Calculations on ScW2Si2 (space group P4/mbm) with PBEsol yield an E_form of -0.3 eV/atom.
Calculations on Ba2LaNbO6 (space group I4/m, #87) with WC (remark: doubtful: it includes the strain energy of another functional's geometry) yield an E_form of -3.1 eV/atom.
Calculations on Pb2CaBiBr2Cl (space group P4/mmm, #123) with r2SCAN yield an E_form of -1.1 eV/atom.
Calculations on TaNb5As2P4 (space group P1, #1) with PBEsol yield an E_form of -1.0 eV/atom.